DFT (PBEsol) gives AlSr3PO3 in P63/mmc (remark: doubtful) a directionally averaged hole effective mass (harmonic mean) of 1.032 mₑ.

r²SCAN+D3(BJ) gives ordered LuI0.5Cl0.5Br2 in P1 a ΔHf of -2.26 eV/atom.

r2SCAN meta-GGA predicts that ordered Ga0.2Al0.8P0.4As0.6 in R3m has a volume of 21.9 Å3/atom.

DFT (PBEsol) gives Pb4GaZnCo6 in P6/mmm a softest optical mode frequency at q = 0 (negative if unstable) of 36.46 cm⁻¹.

WC gives Ag2TeI4 in I4/m (remark: doubtful: it includes the strain energy of another functional's geometry) a ΔHf of -0.28 eV/atom.

r2SCAN meta-GGA predicts that Bi2Zr3 in R-3m (constrained to the Ti3Bi2 lattice) has a calculated bandgap energy of 0.00 eV.

HSE06 hybrid DFT gives Zn2KBO3Br2 in R32 a volume of 22.9 Å3/atom.

rVV10 predicts that SnCd in Pm-3m (remark: doubtful: it includes the strain energy of another functional's geometry) has a ΔHf of 0.10 eV/atom.